compound, system, theory, remark, result
amorphous InGaZnO4 with 6.9 OH/nm², "band of the In-O stretch of OH bonded to Ga and In (mixed with the Ga-O stretch of OH bonded to Ga and In; one mode per cell) at the reacting site after the step O-H* + AlMe3 → O-AlMe2* + CH4, 1.2 nm² cell", PBEsol, "one small patch, and a learned potential made the glass; the product may have lower forms", mean length of the stretching bonds 2.108 Å
the gas-phase ion-pair formation e⁻ + AlH2(NMe2) → AlH2⁻ + NMe2⁺ (rearranged) + e⁻, -, PBE0-D3(BJ)//ωB97X-D3(BJ), not checked against measurements, thermochemical threshold energy at 0 K 8.74 eV
atomic H adsorbed on Si-terminated NiSi2(111) precovered with 5.2 CH2CHCH2 per nm², 1.15 nm² cell, optB88-vdW//rev-vdW-DF2, the same calculation in rev-vdW-DF2 missed its lab check on clean surfaces; the surface itself rearranges; the layer has a lower arrangement that the search missed; the search may have missed a lower arrangement of the layer, formation energy (against H2(g)) -0.68 eV; change in adsorption energy from the clean surface (positive if weaker) -0.38 eV
an intermediate of the gas-phase reaction Hf(CH3O)3Cp + Si(OH)3(Si(OH)3) → Hf(Si(OH)3)(CH3O)2Cp + Si(OH)3(OCH3), "singlet, whose only reacting bonds are the old Hf-O and the new Si-O; second reactant: a molecular model of an oxygen vacancy, which is an Si-Si bond; surface modeled: silica", ωB97M-V//ωB97X-D3(BJ), not checked against measurements, enthalpy at 298 K relative to the separated reactants -49.4 kJ/mol
β-Si3N4(0001) with 6.0 NH2 and 6.0 NH per nm², "gain peak (mostly the N-H stretch of hydrogen-bonded NH2 bonded to Si; the lower in wavenumber of 2 such) in the infrared difference spectrum (after less before, reacting groups only, field normal to the surface, 20 cm-1 line width) of the step N-Hf(NH2)(NMe2)2* + NH3 → N-Hf(NH2)2(NMe2)* + HNMe2 (earlier: Hf(NMe2)4 binds at N-H and loses NMe2 as HNMe2, then NH3 replaces the grafted group's NMe2 with NH2, releasing HNMe2), 1.5 nm² cell", r²SCAN+rVV10, such values missed their lab check in r2SCAN+rVV10; the product may have lower forms, harmonic wavenumber 3363 cm-1
amorphous indium-gallium oxide (3:1 In:Ga), "In atom (bonded to 6 O; 3.59 Å from the defect) at an O vacancy with one H 2.3 Å away (charge -1; as H on metal; the missing O was bonded to 4 In; the metals nearest to the vacant site are Ga at 1.6 Å, In at 2.2 Å, In at 2.3 Å, In at 2.6 Å and In at 3.7 Å)", LAK on r²SCAN geometries, "such values missed their lab check, which had only other elements; a learned potential made the glass; it may ionize in a larger cell; metals trap two of the electrons, and in HSE06 such forms are almost never as stable as charge +1", quadrupole coupling C_Q of ¹¹⁵In 267 MHz
aqueous hydrolysis of the silicon–nitrogen bond by H2O in silicon nitride modeled as the Si(OH)3-NHSiH3 cluster, "4 further explicit waters, in pure water, associative path", LC-ωPBE-D3(BJ)/SMD//B3LYP-D4, this method missed its lab check, "Gibbs energy of the reactant complex relative to the separated reactants (25 °C) 19.2 kJ/mol; Gibbs energy of the first transition state relative to the separated reactants (Si-O forms, 25 °C) 79.2 kJ/mol; Gibbs energy of the first intermediate relative to the separated reactants (adduct, 25 °C) 75.5 kJ/mol; Gibbs energy of the second intermediate relative to the separated reactants (adduct, 25 °C) 84.2 kJ/mol; Gibbs energy of the third intermediate relative to the separated reactants (adduct, 25 °C) 28.3 kJ/mol; Gibbs energy of the fourth transition state relative to the separated reactants (Si-N breaks, 25 °C) 33.5 kJ/mol"
"Si–O bond scission in Si(OH)3-OSi(OSiH3)3, a molecular model of SiO2, via acidic hydrolysis with H3O⁺ in water", "3 further explicit waters, etchant at 1 mol/L, associative path", ωB97M-V/C-PCM//B3LYP-D4, "this method missed its lab check; the change with temperature is unreliable; probably too high, as the hydronium must stay beside the bond", "log10 of the Eyring rate per bond in s⁻¹ (80 °C, 1 mol/L of etchant) -2.1; log10 of the Eyring rate per bond in s⁻¹ (160 °C, 1 mol/L of etchant) -1.4"